Simulation summary

cubic BaTiO3 (Pm-3m), at 4 GPa, started as Pm-3m by rigid-ion Morse (force field) → Voigt–Reuss–Hill shear modulus 95.12 GPa, aggregate Young's modulus Y (VRH) 242.9 GPa, C11 255.5 GPa, C12 144.4 GPa, C44 136.4 GPa; vs expt.: BaTiO3 (P4mm) at ambient pressure: shear modulus = 38 GPa (ceramic, 298 K, about 99% dense, ultrasonic); BaTiO3 (cubic, Pm-3m) at ambient pressure: Young's modulus = 120 GPa (ceramic, above Tc), C11 = 214 GPa, C12 = 140 GPa, C44 = 108 GPa (single crystal, paraelectric phase)
AuIn2 (Fm-3m) by SevenNet-0 (machine-learned potential) → Voigt–Reuss–Hill shear modulus 8.59 GPa, aggregate Young's modulus Y (VRH) 24.28 GPa, C11 59.67 GPa, C12 40.32 GPa, C44 7.94 GPa, νH 0.413
Fe-Ni-Pt-Pd compound Fe9NiPtPd (Pm) by PET-OMat-S (machine-learned potential) → Voigt–Reuss–Hill shear modulus 42.76 GPa, aggregate Young's modulus Y (VRH) 116.6 GPa, νH 0.363, polycrystalline longitudinal elastic wave velocity vl 4.565 km/s, polycrystalline transverse sound velocity 2.116 km/s, Debye characteristic temperature from elastic data 305.8 K
Ti5NbN6 (titanium niobium nitride) (P-3m1) by GFN1-xTB (tight binding) → Voigt–Reuss–Hill shear modulus 113.6 GPa, aggregate Young's modulus Y (VRH) 293.6 GPa, C11 406.3 GPa, C12 159.4 GPa, C13 156.6 GPa, C33 366.6 GPa